Relaxed structures from a DFT study of As on Si's site next to a vacancy of Si in SiO2 (P3221)

They can include metastable forms and reference structures, such as a clean host or a free molecule. Learned potentials proposed many of the starting structures, and made any amorphous part.

A periodic cell (AsO96Si46, charge +1, net moment 2 μB), relaxed in HSE06:
143
Lattice="-12.4556 4.3147 0 -2.4911 -12.9442 0 7.4733 4.3147 10.9336" pbc="T T T"
Si -11.231 -1.977 0
Si -6.188 -2.046 0.011
Si -6.142 -10.652 0.12
Si -8.572 2.124 0.12
O -2.38 -6.406 0.446
O -12.217 2.476 0.599
O -4.644 -10.319 0.682
O -7.397 -6.106 0.708
O -4.797 -1.818 0.781
O -9.893 -1.65 0.838
O -9.724 -7.32 0.857
O -4.906 -6.866 0.924
O -7.167 2.406 0.853
O -12.36 -2.556 1.015
O -7.375 -2.452 1.016
O -2.257 -2.381 1.187
O -9.728 1.898 1.217
Si -11.253 -7.038 1.322
O -4.63 1.933 1.343
O -2.044 -11.07 1.376
Si -6.265 -6.586 1.75
Si -1.357 -6.616 1.678
Si -8.756 -2.235 1.822
Si -11.222 2.062 1.794
As -3.546 -10.858 1.878
Si -3.705 -2.274 1.862
Si -6.098 2.082 2
O -11.074 -5.625 2.2
O -11.701 -8.126 2.434
O -9.262 -3.651 2.405
O -1.815 0.665 2.448
O -6.696 -7.948 2.486
O -4.157 -3.688 2.467
O 0.77 -3.629 2.486
O -1.907 -7.823 2.606
O -1.262 -5.302 2.613
O -6.533 0.689 2.689
O -6.044 -5.45 2.866
O 1.214 -1.091 2.917
O -8.464 -1.14 2.988
O -3.754 -9.685 3.115
O -3.586 -1.189 3.05
O -6.051 3.26 3.114
Si -10.226 -4.657 3.236
Si -0.177 -4.477 3.476
Si -5.118 -4.345 3.578
Si -10.234 4.295 3.558
Si -7.421 -8.676 3.726
Si -7.513 -0.066 3.714
Si -2.531 -0.146 3.666
Si -2.749 -8.556 3.771
O -11.274 -3.753 4.094
O 0.758 -5.473 4.331
O -9.247 -5.389 4.327
O -6.079 -3.245 4.263
O 1.43 1.169 4.283
O -0.984 -3.496 4.472
O -1.397 -0.889 4.538
O -8.457 1.045 4.46
O -3.701 -7.56 4.617
O -3.367 0.844 4.586
O -3.85 3.419 4.559
O -4.17 -4.988 4.697
O -1.736 -9.289 4.782
O -8.042 -7.616 4.755
O -6.601 -0.746 4.849
O -9.417 3.516 4.752
Si 1.148 -6.822 5.125
Si -1.048 -2.197 5.409
Si -8.553 2.349 5.371
Si 1.315 2.295 5.431
Si -8.567 -6.29 5.502
Si -6.17 -2.174 5.465
Si -3.542 2.153 5.486
Si -3.782 -6.259 5.593
O -9.844 -2.31 5.789
O -7.164 2.906 5.924
O 0.446 -1.988 6.059
O 2.75 2.585 6.095
O -2.319 -6.013 6.215
O -4.747 -2.068 6.199
O 0.085 -7.073 6.313
O -2.214 2.428 6.332
O -7.367 -5.636 6.427
O -7.318 -2.597 6.518
O -4.783 1.845 6.468
O -2.145 -2.391 6.571
O 0.316 1.763 6.58
O -7.223 6.229 6.555
O -4.864 -6.368 6.786
O 3.068 -2.538 6.826
Si -8.804 -2.251 7.015
Si -6.138 2.401 7.084
Si -1.176 -6.583 7.191
Si 3.815 2.207 7.242
Si 1.406 -2.233 7.301
Si -3.574 -2.133 7.297
Si -1.061 2.014 7.374
Si -6.219 -5.947 7.583
O 3.634 -5.047 7.611
O -6.96 1.17 7.76
O 1.129 -3.62 8.035
Si 3.975 -3.561 8.009
O 3.331 0.871 8.007
O -1.738 -7.806 8.056
O -3.563 -0.744 8.109
O -5.837 3.584 8.101
O 3.245 -7.588 8.176
O -0.742 -5.411 8.202
O -1.412 0.67 8.182
O 1.496 -0.973 8.26
O 3.939 3.42 8.296
O -3.82 -3.301 8.364
O -0.942 3.206 8.435
O -4.165 5.656 8.385
O -5.925 -4.724 8.671
Si 0.067 -4.334 9.046
Si -2.592 0.069 9.104
Si 2.393 0.117 9.066
Si -5.086 4.569 9.136
Si 2.355 -8.507 9.152
Si -0.047 4.307 9.171
Si -4.662 -4.02 9.533
O 3.529 -3.144 9.477
O -6.574 -1.286 9.503
O -0.876 -3.158 9.578
O 1.401 1.096 9.841
O -3.455 1.227 9.805
O 6.203 1.05 9.908
O 1.379 -7.564 10.019
O -3.835 -5.262 10.092
O 3.314 -0.647 10.143
O -1.039 5.165 10.086
O -1.949 -0.876 10.24
O -6.102 -0.485 10.245
O 1.021 3.641 10.167
O 5.819 3.642 10.157
O -4.237 3.689 10.19
O 0.852 -5.01 10.274
Si 3.629 -2.106 10.741
Si -1.247 -2.201 10.821
O -4.679 -2.987 10.862
Si 6.23 2.293 10.93

A periodic cell (AsO96Si46, net moment 1 μB), relaxed in HSE06:
143
Lattice="-12.4556 4.3147 0 -2.4911 -12.9442 0 7.4733 4.3147 10.9336" pbc="T T T"
Si -11.223 -1.968 0.021
Si -6.134 -10.616 0.07
Si -1.233 -2.006 0.074
Si -8.578 2.125 0.115
O -2.344 -6.264 0.613
O -4.64 -10.312 0.664
O -7.383 -6.133 0.724
O -12.22 2.53 0.692
O -9.757 -7.259 0.819
O -4.777 -1.814 0.751
O -9.844 -1.654 0.797
O -7.185 2.426 0.861
O -4.874 -6.833 1.019
O -7.341 -2.49 1.008
O -12.309 -2.503 1.102
O -9.737 1.861 1.197
Si -11.291 -6.958 1.257
O -2.251 -2.398 1.254
O -4.638 1.953 1.275
O -2.09 -11.176 1.443
Si -6.266 -6.592 1.788
Si -1.305 -6.605 1.784
Si -8.725 -2.242 1.8
Si -11.196 2.061 1.846
As -3.592 -10.876 1.894
Si -3.726 -2.288 1.867
Si -6.09 2.066 1.975
O -11.098 -5.564 2.188
O -11.78 -8.054 2.32
O -4.191 -3.715 2.439
O -9.244 -3.648 2.395
O -6.696 -7.959 2.517
O 0.768 -3.642 2.494
O -1.956 0.702 2.464
O -1.86 -7.865 2.639
O -6.48 0.642 2.628
O -1.217 -5.354 2.793
O -6.094 -5.452 2.914
O -8.441 -1.143 2.953
O 1.313 -1.138 3.01
O -3.772 -9.67 3.106
O -3.666 -1.208 3.062
O -6.033 3.22 3.109
Si -10.24 -4.613 3.237
Si -0.145 -4.434 3.56
Si -5.133 -4.348 3.58
Si -10.138 4.316 3.552
Si -7.452 -8.686 3.743
Si -2.657 -0.123 3.682
Si -7.513 -0.038 3.672
Si -2.741 -8.579 3.787
O -11.232 -3.648 4.105
O -6.059 -3.211 4.243
O -9.295 -5.37 4.343
O -8.444 1.116 4.306
O 1.487 1.138 4.33
O 0.824 -5.361 4.454
O -0.99 -3.414 4.47
O -3.68 -7.561 4.625
O -1.51 -0.824 4.562
O -3.543 0.857 4.573
O -3.895 3.448 4.63
O -9.096 3.661 4.597
O -8.128 -7.617 4.723
O -4.179 -4.99 4.698
O -1.755 -9.338 4.803
O -6.653 -0.725 4.849
Si 1.189 -6.751 5.185
Si -8.562 2.347 5.343
Si -6.191 -2.147 5.448
Si -1.108 -2.128 5.425
Si -8.607 -6.293 5.499
Si -3.583 2.153 5.517
Si 1.334 2.265 5.465
Si -3.782 -6.259 5.598
O -9.83 -2.241 5.897
O -7.136 2.699 6.005
O 0.322 -1.861 6.107
O 2.751 2.605 6.144
O -2.326 -6.006 6.234
O -4.787 -1.989 6.204
O -2.156 2.364 6.213
O 0.087 -7.051 6.328
O -7.374 -5.665 6.399
O -7.306 -2.659 6.491
O 2.873 -2.4 6.515
O -2.222 -2.396 6.553
O 0.344 1.739 6.627
O -4.71 1.886 6.627
O -7.232 6.234 6.585
O -4.876 -6.38 6.781
Si -8.752 -2.302 7.092
Si -1.176 -6.572 7.207
Si 1.431 -2.241 7.205
Si -6.142 2.313 7.211
Si -3.622 -2.127 7.302
Si -1.07 2.012 7.343
Si 3.802 2.163 7.284
Si -6.243 -5.972 7.57
O -8.649 -0.868 7.845
O 1.101 -3.642 7.928
O -1.725 -7.823 8.044
O 3.317 0.802 7.993
O -6.776 1.059 7.996
O 3.291 -7.758 8.141
O -0.772 -5.418 8.245
O -3.581 -0.771 8.166
O -1.464 0.706 8.184
O -5.919 3.578 8.172
O -3.88 -3.343 8.31
O 1.464 -1.057 8.29
O -1.008 3.253 8.358
O 3.925 3.33 8.393
O -4.192 5.624 8.36
O -5.968 -4.754 8.668
Si -7.76 0.08 8.785
Si 0.089 -4.3 8.995
Si 2.418 -0.014 9.051
Si -2.611 0.078 9.124
Si -0.054 4.281 9.135
Si 2.355 -8.554 9.178
Si -5.111 4.56 9.157
Si -4.706 -4.018 9.514
O -0.861 -3.139 9.565
O -6.769 -1.022 9.61
O 3.776 -3.419 9.808
O -3.493 1.212 9.84
O 1.479 0.963 9.903
O 1.395 -7.517 9.953
O 3.386 -0.821 10.05
O 6.234 1.087 9.964
O -3.885 -5.258 10.102
O 1 3.52 10.073
O -0.99 5.164 10.086
O 0.887 -4.964 10.234
O -1.896 -0.831 10.244
O -4.234 3.691 10.201
O 5.785 3.659 10.262
O -6.072 -0.326 10.492
O -4.702 -2.932 10.789
Si -1.227 -2.183 10.805
Si 3.712 -2.175 10.844
Si 1.314 2.197 10.917

A periodic cell (AsO96Si46, charge +1, net moment 2 μB), relaxed in DD-r2SCAN (41.7% exact exchange):
143
Lattice="-12.2604 4.2471 0 -2.4521 -12.7414 0 7.3562 4.2471 10.7833" pbc="T T T"
Si -6.061 -1.963 0.01
Si -11.036 -1.879 0.005
Si -1.212 -1.928 0.039
Si -6.038 -10.417 0.122
Si -8.439 2.114 0.143
O -2.306 -6.278 0.422
O -4.528 -10.139 0.645
O -11.978 2.482 0.582
O -7.271 -5.989 0.688
O -4.639 -1.753 0.702
O -9.67 -1.591 0.785
O -7.009 2.361 0.81
O -9.595 -7.17 0.875
O -4.796 -6.728 0.965
O -12.12 -2.472 1.043
O -7.183 -2.395 1.062
Si -11.125 -6.891 1.304
O -2.156 -2.35 1.253
O -9.536 1.869 1.278
O -1.986 -10.928 1.401
O -4.507 1.922 1.36
Si -6.175 -6.485 1.74
Si -1.324 -6.519 1.666
Si -8.59 -2.193 1.801
Si -3.633 -2.248 1.834
Si -11.038 2.028 1.794
As -3.485 -10.7 1.851
Si -5.982 2.033 1.977
O -10.97 -5.506 2.187
O -9.135 -3.594 2.338
O -11.577 -7.997 2.377
O -6.619 -7.856 2.42
O -4.156 -3.649 2.371
O 0.723 -3.6 2.414
O -1.821 0.645 2.375
O -1.888 -7.744 2.536
O -1.281 -5.252 2.645
O -6.434 0.641 2.623
O -5.997 -5.393 2.891
O 1.17 -1.104 2.947
O -3.558 -1.2 3.042
O -8.356 -1.132 2.988
O -3.7 -9.567 3.093
O -5.965 3.17 3.114
Si -10.121 -4.535 3.19
Si -0.219 -4.371 3.45
Si -5.078 -4.254 3.526
Si -10.106 4.251 3.532
Si -2.547 -0.107 3.607
Si -7.333 -8.523 3.684
Si -2.728 -8.414 3.723
Si -7.417 -0.044 3.674
O -11.154 -3.596 3.999
O -6.018 -3.133 4.172
O 1.369 1.193 4.233
O -9.177 -5.23 4.311
O 0.705 -5.29 4.378
O -1.024 -3.33 4.355
O -3.414 0.916 4.436
O -8.345 1.09 4.367
O -3.666 -7.384 4.516
O -1.422 -0.755 4.539
O -7.981 -7.434 4.635
O -3.801 3.463 4.579
O -4.114 -4.832 4.65
O -9.255 3.537 4.726
O -1.738 -9.095 4.773
O -6.527 -0.674 4.837
Si 1.132 -6.661 5.081
Si -1.031 -2.08 5.336
Si -8.411 2.354 5.31
Si -8.44 -6.131 5.426
Si -6.065 -2.101 5.394
Si -3.471 2.16 5.418
Si 1.317 2.302 5.385
Si -3.704 -6.107 5.507
O -9.644 -2.266 5.675
O 0.472 -1.91 5.935
O -7.015 2.852 5.86
O 2.77 2.584 5.979
O -2.229 -5.893 6.082
O -4.626 -2.017 6.066
O -2.087 2.347 6.171
O 0.142 -6.946 6.308
O -7.209 -5.491 6.286
O -7.16 -2.539 6.475
O -2.065 -2.305 6.531
O -4.639 1.85 6.464
O -7.055 6.178 6.539
O 0.403 1.763 6.583
O -4.742 -6.216 6.722
O 3.026 -2.488 6.746
Si -8.654 -2.231 6.926
Si -6.021 2.354 7.031
Si -1.161 -6.484 7.112
Si 1.374 -2.197 7.195
Si -3.509 -2.087 7.202
Si 3.766 2.172 7.162
Si -1.015 1.955 7.288
Si -6.116 -5.812 7.467
O 3.544 -4.987 7.549
O -6.841 1.12 7.666
O 3.257 0.813 7.839
O -1.787 -7.722 7.887
O 1.051 -3.584 7.879
Si 3.906 -3.511 7.917
O 3.179 -7.537 8.026
O -3.567 -0.73 8.039
O -1.405 0.61 8.044
O -5.787 3.522 8.062
O -0.793 -5.363 8.187
O -3.769 -3.267 8.228
O 1.438 -0.987 8.196
O -4.125 5.588 8.224
O 3.83 3.32 8.274
O -0.983 3.109 8.379
O -5.872 -4.615 8.569
Si 0.017 -4.237 8.94
Si 2.331 0.129 8.939
Si -2.592 0.097 8.99
Si -0.104 4.249 9.049
Si -5.033 4.55 9.026
Si 2.274 -8.356 9.055
Si -4.623 -3.912 9.411
O 3.448 -3.056 9.355
O -0.91 -3.046 9.429
O -6.554 -1.194 9.461
O -3.421 1.297 9.628
O 1.366 1.152 9.662
O 1.315 -7.338 9.824
O 6.079 1.137 9.755
O -1.087 5.136 9.916
O -3.819 -5.12 10.03
O 3.24 -0.588 10.037
O -4.187 3.726 10.108
O 0.966 3.657 10.071
O 5.669 3.676 10.132
O 0.817 -4.83 10.189
O -1.972 -0.8 10.158
O -6.031 -0.417 10.166
Si 3.58 -2.036 10.612
O -4.632 -2.851 10.689
Si -1.254 -2.123 10.689

A periodic cell (AsO96Si46, net moment 1 μB), relaxed in DD-r2SCAN (41.7% exact exchange):
143
Lattice="-12.2604 4.2471 0 -2.4521 -12.7414 0 7.3562 4.2471 10.7833" pbc="T T T"
Si -11.037 -1.907 0.018
Si -6.035 -10.432 0.056
Si -1.218 -1.964 0.092
Si -8.459 2.08 0.118
O -4.532 -10.175 0.614
O -2.273 -6.141 0.579
O -11.995 2.477 0.649
O -7.254 -6.045 0.682
O -4.636 -1.809 0.669
O -9.637 -1.628 0.739
O -9.63 -7.131 0.827
O -7.035 2.329 0.795
O -7.167 -2.467 1.047
O -4.765 -6.726 1.053
O -12.081 -2.455 1.117
Si -11.167 -6.848 1.232
O -9.554 1.787 1.241
O -2.167 -2.397 1.3
O -4.524 1.894 1.274
O -2.028 -11.033 1.44
As -3.527 -10.744 1.848
Si -6.178 -6.517 1.763
Si -1.28 -6.528 1.762
Si -3.661 -2.288 1.835
Si -8.574 -2.233 1.774
Si -11.023 1.99 1.827
Si -5.983 1.978 1.935
O -11.009 -5.482 2.17
O -11.639 -7.974 2.255
O -9.132 -3.626 2.321
O -6.626 -7.89 2.437
O -4.183 -3.693 2.37
O 0.708 -3.636 2.431
O -1.925 0.643 2.383
O -1.867 -7.801 2.547
O -6.395 0.565 2.562
O -1.231 -5.336 2.825
O -6.05 -5.415 2.917
O -8.347 -1.166 2.949
O -3.639 -1.221 3.028
O 1.258 -1.167 3.001
O -3.729 -9.58 3.066
O -5.956 3.103 3.079
Si -10.147 -4.526 3.183
Si -0.189 -4.364 3.536
Si -5.107 -4.285 3.531
Si -10.017 4.237 3.504
Si -2.656 -0.112 3.612
Si -7.427 -0.049 3.626
Si -7.377 -8.562 3.68
Si -2.734 -8.46 3.721
O -11.117 -3.526 4.005
O -6.025 -3.138 4.156
O -8.339 1.125 4.212
O 1.422 1.141 4.244
O -9.233 -5.244 4.318
O -1.033 -3.303 4.373
O -3.545 0.912 4.424
O -3.663 -7.418 4.512
O 0.776 -5.214 4.484
O -8.08 -7.47 4.584
O -1.537 -0.747 4.551
O -3.863 3.461 4.625
O -8.985 3.63 4.572
O -4.149 -4.87 4.659
O -1.762 -9.167 4.768
O -6.585 -0.688 4.826
Si 1.17 -6.622 5.131
Si -8.426 2.318 5.276
Si -8.496 -6.174 5.411
Si -6.093 -2.104 5.375
Si -1.089 -2.052 5.359
Si -3.519 2.143 5.434
Si 1.315 2.242 5.39
Si -3.725 -6.147 5.51
O -9.63 -2.232 5.776
O -6.988 2.633 5.902
O -4.658 -1.972 6.046
O 0.362 -1.816 5.975
O 2.743 2.568 6.022
O -2.256 -5.926 6.099
O -2.071 2.308 6.072
O 0.134 -6.954 6.307
O -7.237 -5.562 6.251
O -7.143 -2.611 6.466
O 2.86 -2.383 6.466
O -2.135 -2.334 6.529
O -7.087 6.138 6.545
O 0.385 1.699 6.576
O -4.588 1.846 6.576
O -4.775 -6.276 6.714
Si -8.614 -2.317 7.005
Si -1.172 -6.512 7.117
Si 1.404 -2.245 7.105
Si -6.036 2.224 7.12
Si -3.568 -2.119 7.201
Si -1.049 1.922 7.235
Si 3.734 2.092 7.186
Si -6.16 -5.881 7.449
O 3.681 -5.171 7.809
O 1.005 -3.648 7.761
O 3.222 0.715 7.813
O -6.677 0.951 7.839
O -1.772 -7.782 7.862
O 3.211 -7.749 7.976
O -1.496 0.6 7.99
O -3.616 -0.807 8.105
O -5.872 3.453 8.117
O -0.831 -5.407 8.213
O -3.855 -3.35 8.157
O 1.408 -1.12 8.235
O -4.179 5.511 8.188
O -1.028 3.092 8.314
O 3.805 3.199 8.343
O -5.931 -4.692 8.563
Si -7.677 0.054 8.68
Si 0.029 -4.248 8.876
Si 2.329 -0.015 8.919
Si -2.625 0.067 8.991
Si -0.115 4.192 9.009
Si -5.076 4.489 9.032
Si 2.27 -8.448 9.059
Si -4.683 -3.947 9.384
O -0.905 -3.074 9.409
O 3.691 -3.294 9.636
O -6.725 -1.003 9.561
O 1.339 -7.348 9.748
O 1.394 1.026 9.674
O -3.466 1.243 9.657
O 6.086 1.112 9.796
O -1.067 5.114 9.875
O -3.88 -5.141 10.039
O 3.276 -0.731 9.985
O 0.937 3.543 10.015
O 0.846 -4.839 10.127
O -1.908 -0.786 10.134
O -4.191 3.688 10.104
O 5.633 3.636 10.196
O -6.002 -0.299 10.394
O -4.662 -2.832 10.609
Si -1.235 -2.135 10.658
Si 3.653 -2.098 10.708
Si 1.302 2.19 10.76

A periodic cell (AsO96Si46, charge +1, net moment 2 μB), relaxed in r2SCAN:
143
Lattice="-12.2978 4.2601 0 -2.4596 -12.7802 0 7.3787 4.2601 10.8319" pbc="T T T"
Si -6.061 -1.957 0.006
Si -11.055 -1.869 0.004
Si -6.051 -10.434 0.109
Si -1.21 -1.92 0.051
Si -8.455 2.111 0.137
O -2.269 -6.272 0.407
O -4.515 -10.145 0.601
O -11.989 2.51 0.574
O -7.252 -5.992 0.668
O -4.61 -1.738 0.671
O -9.654 -1.585 0.752
O -6.996 2.345 0.779
O -9.602 -7.172 0.912
O -4.764 -6.75 1.017
O -12.117 -2.485 1.075
O -7.159 -2.416 1.096
Si -11.159 -6.904 1.313
O -2.131 -2.385 1.291
O -9.539 1.852 1.303
O -1.961 -10.982 1.394
O -4.485 1.901 1.373
Si -1.308 -6.55 1.681
As -3.483 -10.747 1.841
Si -6.18 -6.514 1.757
Si -3.636 -2.266 1.839
Si -8.599 -2.21 1.802
Si -11.061 2.021 1.803
Si -5.982 2.008 1.975
O -11.05 -5.51 2.214
O -4.194 -3.683 2.348
O -9.16 -3.627 2.322
O -1.843 0.603 2.329
O -11.605 -8.043 2.374
O -6.64 -7.909 2.41
O 0.722 -3.641 2.4
O -1.892 -7.812 2.512
O -6.443 0.597 2.61
O -1.298 -5.298 2.705
O -6.042 -5.429 2.943
O -8.406 -1.151 3.018
O 1.172 -1.132 2.987
O -3.741 -9.618 3.126
O -3.587 -1.226 3.077
O -5.99 3.145 3.133
Si -10.181 -4.524 3.208
Si -0.231 -4.37 3.479
Si -5.11 -4.261 3.543
Si -2.578 -0.092 3.611
Si -10.132 4.261 3.553
Si -7.377 -8.549 3.695
Si -2.743 -8.446 3.731
Si -7.452 -0.045 3.686
O -11.223 -3.544 3.99
O -6.063 -3.119 4.174
O 1.357 1.209 4.231
O -1.064 -3.286 4.335
O -8.398 1.114 4.346
O -9.245 -5.195 4.369
O -3.476 0.968 4.391
O -3.693 -7.388 4.504
O 0.708 -5.236 4.467
O -8.076 -7.437 4.602
O -1.444 -0.689 4.594
O -4.119 -4.806 4.684
O -3.831 3.532 4.655
O -1.744 -9.103 4.813
O -9.264 3.586 4.777
O -6.567 -0.644 4.89
Si 1.148 -6.645 5.119
Si -8.428 2.365 5.335
Si -8.479 -6.135 5.448
Si -6.078 -2.09 5.42
Si -1.036 -2.05 5.356
Si -3.478 2.184 5.436
Si 1.331 2.314 5.408
Si -3.7 -6.111 5.52
O -9.632 -2.264 5.673
O 0.492 -1.893 5.934
O -7.006 2.838 5.886
O 2.808 2.599 5.983
O -2.198 -5.904 6.073
O -4.608 -1.998 6.055
O -2.053 2.347 6.149
O -7.206 -5.502 6.28
O 0.189 -6.961 6.384
O -7.144 -2.549 6.543
O -4.612 1.832 6.532
O -2.044 -2.306 6.585
O 0.44 1.751 6.634
O -7.05 6.191 6.608
O -4.722 -6.236 6.766
O 3.038 -2.511 6.782
Si -8.668 -2.261 6.964
Si -1.163 -6.516 7.149
Si -6.022 2.327 7.081
Si 1.365 -2.22 7.225
Si -3.516 -2.098 7.232
Si 3.777 2.158 7.2
Si -1.01 1.938 7.308
Si -6.127 -5.838 7.491
O 3.53 -5.037 7.637
O -6.841 1.067 7.706
O 3.258 0.766 7.839
O -1.811 -7.79 7.876
O 1.015 -3.633 7.88
O 3.194 -7.632 8.027
Si 3.923 -3.546 7.973
O -1.419 0.569 8.043
O -3.617 -0.752 8.11
O -5.832 3.5 8.137
O -3.786 -3.317 8.229
O -4.134 5.573 8.225
O -0.856 -5.405 8.275
O 1.41 -1.022 8.266
O -1.015 3.082 8.432
O 3.8 3.29 8.353
O -5.915 -4.642 8.623
Si -0.02 -4.248 8.986
Si -2.612 0.101 9.031
Si 2.326 0.118 8.977
Si 2.26 -8.394 9.097
Si -0.124 4.248 9.077
Si -5.06 4.565 9.07
Si -4.643 -3.925 9.45
O 3.455 -3.072 9.417
O -0.947 -3.028 9.455
O -6.605 -1.184 9.548
O -3.451 1.33 9.638
O 1.356 1.172 9.682
O 1.295 -7.325 9.818
O 6.08 1.17 9.78
O -1.129 5.156 9.924
O -3.817 -5.12 10.093
O 3.251 -0.572 10.103
O 0.961 3.694 10.13
O -1.975 -0.757 10.239
O 5.664 3.719 10.222
O -4.201 3.773 10.186
O 0.799 -4.808 10.26
O -6.033 -0.392 10.251
O -4.641 -2.831 10.722
Si -1.248 -2.104 10.745
Si 3.611 -2.032 10.676

A periodic cell (AsO96Si46, net moment 1 μB), relaxed in r2SCAN:
143
Lattice="-12.2978 4.2601 0 -2.4596 -12.7802 0 7.3787 4.2601 10.8319" pbc="T T T"
Si -6.048 -10.457 0.046
Si -11.059 -1.901 0.016
Si -1.22 -1.964 0.097
Si -8.476 2.077 0.113
O -4.518 -10.186 0.573
O -2.242 -6.116 0.573
O -4.612 -1.805 0.64
O -12.009 2.492 0.632
O -7.239 -6.042 0.66
O -9.629 -1.625 0.714
O -7.022 2.313 0.764
O -9.64 -7.134 0.863
O -4.739 -6.746 1.097
O -12.084 -2.474 1.143
O -7.149 -2.483 1.084
Si -11.202 -6.864 1.243
O -2.146 -2.431 1.333
O -9.558 1.773 1.265
O -4.502 1.871 1.293
O -1.997 -11.082 1.428
As -3.518 -10.792 1.838
Si -1.267 -6.556 1.775
Si -6.185 -6.541 1.775
Si -3.665 -2.307 1.842
Si -8.588 -2.248 1.781
Si -11.05 1.983 1.833
Si -5.985 1.955 1.936
O -11.085 -5.49 2.201
O -11.666 -8.025 2.256
O -9.156 -3.66 2.311
O -1.933 0.596 2.338
O -6.65 -7.939 2.419
O -4.217 -3.723 2.36
O 0.707 -3.675 2.422
O -1.879 -7.861 2.519
O -6.41 0.527 2.558
O -1.238 -5.387 2.887
O -6.094 -5.449 2.964
O -8.402 -1.183 2.985
O 1.251 -1.189 3.03
O -3.767 -9.632 3.099
O -3.665 -1.241 3.059
O -5.983 3.084 3.099
Si -10.201 -4.519 3.204
Si -10.052 4.247 3.523
Si -0.197 -4.367 3.566
Si -5.142 -4.292 3.554
Si -2.675 -0.101 3.616
Si -7.465 -0.049 3.645
Si -7.416 -8.586 3.686
Si -2.751 -8.49 3.727
O -11.179 -3.481 4.004
O -6.078 -3.13 4.167
O -8.389 1.148 4.205
O 1.402 1.159 4.234
O -9.294 -5.215 4.376
O -1.068 -3.273 4.362
O -3.583 0.963 4.387
O -3.693 -7.424 4.502
O -8.163 -7.475 4.555
O 0.785 -5.168 4.566
O -1.551 -0.694 4.604
O -9.017 3.668 4.628
O -4.16 -4.847 4.7
O -3.884 3.528 4.683
O -1.764 -9.167 4.804
O -6.622 -0.661 4.878
Si 1.188 -6.61 5.17
Si -8.45 2.328 5.309
Si -8.531 -6.184 5.434
Si -6.106 -2.094 5.406
Si -1.088 -2.031 5.383
Si -3.522 2.171 5.448
Si 1.325 2.257 5.408
Si -3.725 -6.154 5.528
O -9.617 -2.228 5.782
O -6.988 2.633 5.921
O -4.636 -1.957 6.033
O 0.39 -1.802 5.977
O 2.778 2.58 6.022
O -2.23 -5.937 6.094
O -2.048 2.326 6.063
O -7.236 -5.575 6.252
O 0.177 -6.973 6.381
O -7.123 -2.612 6.546
O 2.887 -2.413 6.522
O -2.11 -2.338 6.589
O 0.413 1.691 6.618
O -4.57 1.835 6.623
O -7.084 6.139 6.607
O -4.759 -6.305 6.763
Si -8.629 -2.339 7.051
Si 1.405 -2.269 7.139
Si -1.173 -6.545 7.154
Si -3.574 -2.131 7.23
Si 3.745 2.08 7.219
Si -6.043 2.2 7.156
Si -1.047 1.907 7.256
Si -6.173 -5.913 7.477
O 0.975 -3.693 7.767
O 3.22 0.678 7.818
O -6.68 0.891 7.848
O -1.796 -7.847 7.857
O 3.656 -5.213 7.898
O 3.224 -7.829 7.985
O -1.514 0.556 7.979
O -3.878 -3.395 8.16
O -3.666 -0.829 8.172
O -5.914 3.421 8.19
O -4.194 5.492 8.192
O -0.885 -5.447 8.296
O 1.39 -1.157 8.305
O -1.051 3.059 8.377
O 3.782 3.179 8.407
O -5.972 -4.725 8.621
Si -7.703 0.045 8.738
Si -0.003 -4.263 8.921
Si 2.319 -0.019 8.96
Si -2.646 0.07 9.025
Si -0.132 4.193 9.043
Si 2.26 -8.485 9.098
Si -5.106 4.496 9.075
Si -4.702 -3.961 9.424
O -0.94 -3.062 9.436
O -6.751 -1.026 9.65
O 1.322 -7.347 9.75
O 3.703 -3.273 9.675
O 1.369 1.052 9.688
O -3.492 1.277 9.664
O 6.078 1.135 9.817
O -1.111 5.133 9.884
O -3.872 -5.141 10.098
O 3.279 -0.693 10.064
O 0.937 3.59 10.084
O 0.832 -4.825 10.195
O -1.911 -0.746 10.205
O -4.207 3.732 10.183
O 5.633 3.67 10.273
O -5.998 -0.255 10.451
O -4.673 -2.819 10.646
Si -1.231 -2.118 10.71
Si 3.683 -2.077 10.771
Si 1.318 2.211 10.807
